SrPtIn₄ intermetallic [Cmcm, no. 63], r2SCAN-optimized geometry with lattice parameters a < c < b / LAK / resistivity–mean free path product for transport along a, constant-λ approximation: 13.7 ×10⁻¹⁶ Ω m² / resistivity–mean free path product for transport along b, constant-λ approximation: 27.1 ×10⁻¹⁶ Ω m² / resistivity–mean free path product for transport along c, constant-λ approximation: 18.8 ×10⁻¹⁶ Ω m² / ratio λ/⟨σ⟩ of mean free path to direction-averaged conductivity (constant λ): 18.4 ×10⁻¹⁶ Ω m²
Nb₇Ru₆B₈ (niobium ruthenium boride) [P6/m, no. 175], r²SCAN geometry / HSE / resistivity–mean free path product for transport along a, constant-λ approximation: 49.2 ×10⁻¹⁶ Ω m² / resistivity–mean free path product for transport along c, constant-λ approximation: 12.2 ×10⁻¹⁶ Ω m² / ratio λ/⟨σ⟩ of mean free path to direction-averaged conductivity (constant λ): 24.5 ×10⁻¹⁶ Ω m²
MgAlSi (magnesium aluminum silicide) [Pnma, no. 62] / GGA-PBEsol (remark: not checked against measurements) / resistivity–mean free path product for transport along a, constant-λ approximation: 31.4 ×10⁻¹⁶ Ω m² / resistivity–mean free path product for transport along b, constant-λ approximation: 9.50 ×10⁻¹⁶ Ω m² / resistivity–mean free path product for transport along c, constant-λ approximation: 12.3 ×10⁻¹⁶ Ω m² / direction-averaged ρ₀λ product (constant mean free path approximation): 13.7 ×10⁻¹⁶ Ω m²
Heusler Pd2HfAl [Fm-3m] / GGA-PBEsol (remark: not checked against measurements; the lattice has imaginary phonons at 295 K in one or more functionals) / resistivity–mean free path product, constant-λ approximation: 10.9 ×10⁻¹⁶ Ω m²
LaRu4B4 [P42/n], r2SCAN structure / r²SCAN / resistivity–mean free path product for transport along a, constant-λ approximation: 21.3 ×10⁻¹⁶ Ω m² / resistivity–mean free path product for transport along c, constant-λ approximation: 14.0 ×10⁻¹⁶ Ω m² / ratio λ/⟨σ⟩ of mean free path to direction-averaged conductivity (constant λ): 18.2 ×10⁻¹⁶ Ω m²
YAg [Pm-3m], r2SCAN structure / r²SCAN / resistivity–mean free path product, constant-λ approximation: 12.5 ×10⁻¹⁶ Ω m²
zirconium dodecaboride [Fm3̄m, no. 225], r²SCAN geometry / GGA-PBEsol / resistivity–mean free path product, constant-λ approximation: 13.1 ×10⁻¹⁶ Ω m²
YRh₂Si₂ (yttrium rhodium silicide) [I4/mmm, no. 139] / r2SCAN+SOC (remark: not checked against measurements) / resistivity–mean free path product for transport along a, constant-λ approximation: 19.4 ×10⁻¹⁶ Ω m² / resistivity–mean free path product for transport along c, constant-λ approximation: 11.3 ×10⁻¹⁶ Ω m² / direction-averaged ρ₀λ product (constant mean free path approximation): 15.7 ×10⁻¹⁶ Ω m²
Li₂AgSn intermetallic [F4̄3m, no. 216], r²SCAN geometry / HSE / resistivity–mean free path product, constant-λ approximation: 12.2 ×10⁻¹⁶ Ω m²
Zr2Si [I4/mcm] / TASK (remark: not checked against measurements) / resistivity–mean free path product for transport along a, constant-λ approximation: 30.1 ×10⁻¹⁶ Ω m² / resistivity–mean free path product for transport along c, constant-λ approximation: 11.3 ×10⁻¹⁶ Ω m² / direction-averaged ρ₀λ product (constant mean free path approximation): 19.4 ×10⁻¹⁶ Ω m²
Hf₂PdH₂ (hafnium palladium hydride) [I4/mmm, no. 139], r²SCAN geometry / r²SCAN / resistivity–mean free path product for transport along a, constant-λ approximation: 8.34 ×10⁻¹⁶ Ω m² / resistivity–mean free path product for transport along c, constant-λ approximation: 8.62 ×10⁻¹⁶ Ω m² / ratio λ/⟨σ⟩ of mean free path to direction-averaged conductivity (constant λ): 8.43 ×10⁻¹⁶ Ω m²
Sn4As3 [R-3m], r2SCAN structure / GGA-PBEsol (remark: without dispersion, so weakly bound layers or chains may lie too far apart) / resistivity–mean free path product for transport along a, constant-λ approximation: 15.4 ×10⁻¹⁶ Ω m² / resistivity–mean free path product for transport along c, constant-λ approximation: 28.0 ×10⁻¹⁶ Ω m² / ratio λ/⟨σ⟩ of mean free path to direction-averaged conductivity (constant λ): 18.1 ×10⁻¹⁶ Ω m²
Na2In [C2221], r2SCAN structure, axes a < c < b / HSE (remark: its Fermi surface is small, so slight doping could change this greatly) / resistivity–mean free path product for transport along a, constant-λ approximation: 308 ×10⁻¹⁶ Ω m² / resistivity–mean free path product for transport along b, constant-λ approximation: 422 ×10⁻¹⁶ Ω m² / resistivity–mean free path product for transport along c, constant-λ approximation: 272 ×10⁻¹⁶ Ω m² / ratio λ/⟨σ⟩ of mean free path to direction-averaged conductivity (constant λ): 323 ×10⁻¹⁶ Ω m²
Hf₂PdSb₃ (hafnium palladium antimonide) [P4̄m2, no. 115], r²SCAN geometry / HSE / resistivity–mean free path product for transport along a, constant-λ approximation: 15.2 ×10⁻¹⁶ Ω m² / resistivity–mean free path product for transport along c, constant-λ approximation: 70.5 ×10⁻¹⁶ Ω m² / ratio λ/⟨σ⟩ of mean free path to direction-averaged conductivity (constant λ): 20.6 ×10⁻¹⁶ Ω m²
Fe₃Al₂Si₄ (iron aluminum silicide) [Cmcm, no. 63], r2SCAN-optimized geometry with lattice parameters a < c < b / r²SCAN / resistivity–mean free path product for transport along a, constant-λ approximation: 9.66 ×10⁻¹⁶ Ω m² / resistivity–mean free path product for transport along b, constant-λ approximation: 209 ×10⁻¹⁶ Ω m² / resistivity–mean free path product for transport along c, constant-λ approximation: 211 ×10⁻¹⁶ Ω m² / ratio λ/⟨σ⟩ of mean free path to direction-averaged conductivity (constant λ): 26.5 ×10⁻¹⁶ Ω m²
half-Heusler MgPtSb, r²SCAN geometry / r2SCAN+SOC / resistivity–mean free path product, constant-λ approximation: 12.5 ×10⁻¹⁶ Ω m²
Li₂Pt intermetallic [P6/mmm, no. 191] / TASK (remark: not checked against measurements; the lattice has imaginary phonons at 295 K in one or more functionals) / resistivity–mean free path product for transport along a, constant-λ approximation: 27.8 ×10⁻¹⁶ Ω m² / resistivity–mean free path product for transport along c, constant-λ approximation: 6.67 ×10⁻¹⁶ Ω m² / direction-averaged ρ₀λ product (constant mean free path approximation): 13.5 ×10⁻¹⁶ Ω m²
ScAuSi [P-6m2], r2SCAN structure / r2SCAN+SOC / resistivity–mean free path product for transport along a, constant-λ approximation: 108 ×10⁻¹⁶ Ω m² / resistivity–mean free path product for transport along c, constant-λ approximation: 115 ×10⁻¹⁶ Ω m² / ratio λ/⟨σ⟩ of mean free path to direction-averaged conductivity (constant λ): 110 ×10⁻¹⁶ Ω m²
NbNiP (niobium nickel phosphide) [Pnma, no. 62], relaxed using the r2SCAN functional, b the shortest axis and c the longest / r²SCAN / resistivity–mean free path product for transport along a, constant-λ approximation: 41.9 ×10⁻¹⁶ Ω m² / resistivity–mean free path product for transport along b, constant-λ approximation: 44.1 ×10⁻¹⁶ Ω m² / resistivity–mean free path product for transport along c, constant-λ approximation: 37.6 ×10⁻¹⁶ Ω m² / ratio λ/⟨σ⟩ of mean free path to direction-averaged conductivity (constant λ): 41.0 ×10⁻¹⁶ Ω m²
Bi₇Cu₄S₁₂ (bismuth copper sulfide) [C2/m, no. 12], r2SCAN-relaxed structure, b < c < a / HSE / ratio λ/⟨σ⟩ of mean free path to direction-averaged conductivity (constant λ): 84.2 ×10⁻¹⁶ Ω m²
ScAu₂In intermetallic [Fm3̄m, no. 225], r²SCAN geometry / r²SCAN / resistivity–mean free path product, constant-λ approximation: 11.2 ×10⁻¹⁶ Ω m²
Li₂RhIn intermetallic [F4̄3m, no. 216], r²SCAN geometry / r²SCAN / resistivity–mean free path product, constant-λ approximation: 10.7 ×10⁻¹⁶ Ω m²
BaAu₂In₂ intermetallic [Pnma, no. 62], relaxed using the r2SCAN functional, b the shortest axis and c the longest / LAK / resistivity–mean free path product for transport along a, constant-λ approximation: 24.2 ×10⁻¹⁶ Ω m² / resistivity–mean free path product for transport along b, constant-λ approximation: 13.6 ×10⁻¹⁶ Ω m² / resistivity–mean free path product for transport along c, constant-λ approximation: 29.2 ×10⁻¹⁶ Ω m² / ratio λ/⟨σ⟩ of mean free path to direction-averaged conductivity (constant λ): 20.2 ×10⁻¹⁶ Ω m²
LuPtSi (lutetium platinum silicide) [Pnma, no. 62], relaxed using the r2SCAN functional, b the shortest axis and c the longest / GGA-PBEsol / resistivity–mean free path product for transport along a, constant-λ approximation: 22.0 ×10⁻¹⁶ Ω m² / resistivity–mean free path product for transport along b, constant-λ approximation: 10.6 ×10⁻¹⁶ Ω m² / resistivity–mean free path product for transport along c, constant-λ approximation: 23.6 ×10⁻¹⁶ Ω m² / ratio λ/⟨σ⟩ of mean free path to direction-averaged conductivity (constant λ): 16.5 ×10⁻¹⁶ Ω m²